{"compound": "SrPd3O4", "space_group": "Pm-3n", "method": "HSE06 + SOC", "undoped Seebeck coefficient (300 K) [μV/K]": -171, "undoped Seebeck coefficient (600 K) [μV/K]": -92, "undoped Seebeck coefficient (900 K) [μV/K]": -52}
{"compound": "D023 hafnium trialuminide", "space_group": "I4/mmm", "method": "r²SCAN + SOC", "remark": "The undoped crystal's own electrons and holes change the coefficient by 10 μV/K or more up to 10²¹ per cm³ at 300 K, up to 10²¹ at 600 K and up to 10²¹ at 900 K, and the second set's often at heavier doping and lower temperature too. Those values, of which some even have their sign reversed, hang on the overlap, and on giving electrons and holes the same relaxation time", "undoped Seebeck coefficient (a, 300 K) [μV/K]": 2, "undoped Seebeck coefficient (a, 600 K) [μV/K]": 2, "undoped Seebeck coefficient (a, 900 K) [μV/K]": 0}
{"compound": "BaAgAs", "space_group": "P6₃/mmc", "method": "HSE06 + SOC", "undoped Seebeck coefficient (a, 300 K) [μV/K]": 84}
{"compound": "Ca₄AsNSe", "space_group": "I4mm", "method": "HSE06 + SOC", "undoped Seebeck coefficient (c, 900 K) [μV/K]": 58}